Calculations on Be2ZnCdSe4 (Pc) with DFT (PBEsol) (remark: without LO-TO splitting) yield a top optical phonon of 513 cm⁻¹.
Calculations on AuLaSrS3 (Cmcm, No. 63) (on the lattice of SrYAuS3) with MACE-MPA-0 (machine-learned potential) (remark: without LO-TO splitting) yield a top optical phonon of 286 cm⁻¹.
With r2SCAN meta-GGA, we obtain for Sc3In2N5 (C2/m, No. 12) (on the lattice of Y2Sc3N5) (remark: without LO-TO splitting) a top optical phonon of 549 cm⁻¹.
Calculations on ZrMo2N (Cmmm, No. 65) (on the lattice of Hf2ZrN) with r2SCAN meta-GGA (remark: without LO-TO splitting) yield a top optical phonon of 410 cm⁻¹.
Calculations on ScRbO2 (P63/mmc, No. 194) (at 6 GPa) with PET-OMAD-S (machine-learned potential) (remark: without LO-TO splitting) yield a top optical phonon of 621 cm⁻¹.
With PET-OMat-S (machine-learned potential), we obtain for Ca2Au (Cmce) (-1% uniaxial strain along [100]) (remark: without LO-TO splitting) a top optical phonon of 161 cm⁻¹.
Calculations on Ga4AlSb5 (Imm2) (+4.5% shear strain between [001] and [010]) with DFT (PBEsol) (remark: without LO-TO splitting) yield a top optical phonon of 315 cm⁻¹.
Calculations on HfZrN2O (I4mm) (at 6 GPa) with r2SCAN meta-GGA (remark: without LO-TO splitting) yield a top optical phonon of 825 cm⁻¹.
With HSE06 hybrid DFT, we obtain for PdPt2Bi2 (R-3m) (-2% biaxial strain in the (0001) plane) (remark: without LO-TO splitting) a top optical phonon of 159 cm⁻¹.
Calculations on Ba4BiAsO8 (Cmmm) (-0.75% uniaxial strain along [100]) with MACE-MPA-0 (machine-learned potential) (remark: without LO-TO splitting) yield a top optical phonon of 611 cm⁻¹.
Calculations on rhombohedral AlLaO3 (R-3c, No. 167) with r2SCAN meta-GGA (remark: without LO-TO splitting) yield a top optical phonon of 771 cm⁻¹.
Calculations on SO3 (P21/c, No. 14) (+3% shear strain between [001] and [010]) with SevenNet-l3i5+D3(BJ) (machine-learned potential) (remark: without LO-TO splitting) yield a top optical phonon of 1431 cm⁻¹.
Calculations on Co2TaTiSi2 (Amm2, No. 38) with PET-OMat-S (machine-learned potential) (remark: without LO-TO splitting) yield a top optical phonon of 408 cm⁻¹.
With DFT (PBEsol), we obtain for NbTaP2O10 (Amm2, No. 38) (remark: without LO-TO splitting) a top optical phonon of 1075 cm⁻¹.
Calculations on Al4N3As (Pmm2, No. 25) with HSE06 hybrid DFT (remark: without LO-TO splitting) yield a top optical phonon of 691 cm⁻¹.
With PET-MAD-S 1.6 (machine-learned potential), we obtain for Mo2AlNaO8 (P-3m1, No. 164) (remark: without LO-TO splitting) a top optical phonon of 982 cm⁻¹.
With HSE06 hybrid DFT, we obtain for GaAgTe2 (I-42d, No. 122) (+2.4% shear strain between [100] and [001]) (remark: without LO-TO splitting) a top optical phonon of 205 cm⁻¹.
With optPBE-vdW, we obtain for CuPt2Co (P4/mmm, No. 123) (remark: without LO-TO splitting) a top optical phonon of 238 cm⁻¹.
Calculations on W3NiB4 (Cm, No. 8) (+3.6% shear strain between [100] and [010]) with MACE-MPA-0 (machine-learned potential) (remark: without LO-TO splitting) yield a top optical phonon of 576 cm⁻¹.
With PET-OMat-S (machine-learned potential), we obtain for SbRh3 (Pm-3m) (remark: without LO-TO splitting) a top optical phonon of 216 cm⁻¹.
Calculations on HfZr2SiO8 (I-42m) (at 20 GPa) with DFT (PBEsol) (remark: without LO-TO splitting) yield a top optical phonon of 892 cm⁻¹.
Calculations on Hg3MgS2Te2 (Pm, No. 6) with SG4 (remark: without LO-TO splitting) yield a top optical phonon of 346 cm⁻¹.
Calculations on Zr6Si2P (P-62m) with PET-MAD-S 1.6 (machine-learned potential) (remark: without LO-TO splitting) yield a top optical phonon of 369 cm⁻¹.
Calculations on Mo2AlInO8 (P-3m1, No. 164) (+1% biaxial strain in the (0001) plane, other dimensions held) with DFT (PBEsol) (remark: without LO-TO splitting) yield a top optical phonon of 975 cm⁻¹.